{"formula": "Ba2P2S6", "sg": "P-1", "case": "no spin", "xc": "r2SCAN+rVV10", "formation energy [eV/atom]": -1.39}
{"formula": "DyRh2B2", "sg": "I4/mmm", "case": "(001) surface", "xc": "r2SCAN meta-GGA", "remark": "on the Dy side of (001), nearest to B and Dy", "energy of CH4's fragments side by side in r2SCAN [eV]": -0.53}
{"formula": "Al4BaCo", "sg": "Pmma", "xc": "r2SCAN meta-GGA", "density [g/cm³]": 4.10, "energy above competing phases [meV/atom]": 60, "cohesive energy [eV/atom]": 3.86, "states at Fermi level [per eV per atom]": 0.44}
{"formula": "HoInO3", "sg": "Pnma", "xc": "HSE06 hybrid DFT", "remark": "4f levels left out", "theoretical band gap [eV]": 4.23}
{"formula": "Br5GdK2 (210)", "sg": "Pnma", "xc": "r2SCAN meta-GGA", "surface energy [J/m2]": 0.18}
{"formula": "HfK2LuNO3", "sg": "Pnma", "xc": "HSE06 hybrid DFT", "theoretical band gap [eV]": 4.06}
{"formula": "Ge3O24P6SnSr2", "sg": "Cc", "xc": "r2SCANh", "volume [Å³/atom]": 12.3}
{"formula": "monoclinic O4SiSr2", "xc": "HSE06 hybrid DFT", "theoretical band gap [eV]": 6.34}
{"formula": "CsSnP3", "sg": "R-3m", "case": "(0001) surface", "xc": "r2SCAN+rVV10", "semilocal ionisation energy [eV]": 2.04, "semilocal electron affinity [eV]": 0.57}
{"formula": "Ta2NiCuAl2", "sg": "C2/m", "xc": "r2SCAN meta-GGA", "remark": "the magnetic order is undecided", "largest atomic moment [μB]": 0.22, "magnetisation [T]": 0.05, "size of the spin polarisation at Fermi level [%]": 25, "lead of parallel spins over the best other order [meV per magnetic atom]": 3}
{"formula": "rhombohedral Hg (02-21)", "xc": "r2SCAN+rVV10", "surface energy [J/m2]": 0.49}
{"formula": "ClN47W24", "sg": "P1", "case": "gap: own, wavelength: 1000, thickness: 500", "xc": "r2SCAN meta-GGA", "theoretical height of the onset of absorption above the band gap [eV]": 0.39, "theoretical Kane energy of the transition across the least direct gap [eV]": 0.02, "refractive index at 1000 nm": 3.18, "birefringence at 1000 nm": 0.331}
{"formula": "AlGaPdPt", "sg": "P21", "xc": "r2SCAN meta-GGA", "density [g/cm³]": 11.33, "energy above competing phases [meV/atom]": 17, "cohesive energy [eV/atom]": 4.92, "states at Fermi level [per eV per atom]": 0.21}
{"formula": "CrB6O12", "sg": "R-3", "case": "double counting: following, kelvin: 600", "xc": "r2SCAN+DMFT at 600 K, paramagnetic", "paramagnet's gap by DMFT [eV]": 1.6, "paramagnet's largest lasting local moment along one axis by DMFT [μB]": 0.08, "largest instantaneous local moment along one axis by DMFT [μB]": 1.70}
{"formula": "BrCdPZn", "sg": "Pna21", "xc": "r2SCAN meta-GGA", "bulk modulus [GPa]": 35}
{"formula": "FeGaRh2", "sg": "Fm-3m", "xc": "r2SCAN meta-GGA", "density [g/cm³]": 10.25, "energy above competing phases [meV/atom]": -26, "cohesive energy [eV/atom]": 5.14, "states at Fermi level [per eV per atom]": 0.98}
{"formula": "BaTiNb2Ge2Sb2", "sg": "Fmmm", "xc": "r2SCAN+rVV10", "formation energy [eV/atom]": -0.54}
{"formula": "Ca2MgTeSe2", "sg": "Immm", "xc": "G₀W₀@r2SCAN (with r2SCAN's spin-orbit coupling added)", "theoretical least direct gap by G0W0 with spin-orbit coupling [eV]": 3.27, "theoretical excess of the least direct gap over the band gap by G0W0 with spin-orbit coupling [eV]": 0.00}
{"formula": "Al7Li3Mg2Sb4Te8", "sg": "P1", "xc": "r2SCAN+rVV10", "volume [Å³/atom]": 30.1}
{"formula": "Ca3CdO4", "sg": "P2/c", "xc": "r2SCAN meta-GGA", "volume [Å³/atom]": 13.5}
{"formula": "Ga2O5Si", "sg": "Pnnm", "xc": "optB86b-vdW", "volume [Å³/atom]": 11.9}
{"formula": "Cs7AsTe2", "sg": "P21/m", "case": "start: r²SCAN", "xc": "G₀W₀@r2SCAN", "least direct gap by G0W0 from r2SCAN [eV]": 1.44, "excess of the least direct gap over the band gap by G0W0 from r2SCAN [eV]": 0.11}
{"formula": "CaGe3Y", "sg": "P21/m", "xc": "r2SCAN meta-GGA", "volume [Å³/atom]": 22.7}
{"formula": "Hf9N10", "sg": "P-1", "xc": "r2SCAN meta-GGA", "density [g/cm³]": 12.67, "energy above competing phases [meV/atom]": -2, "cohesive energy [eV/atom]": 7.44, "states at Fermi level [per eV per atom]": 0.19}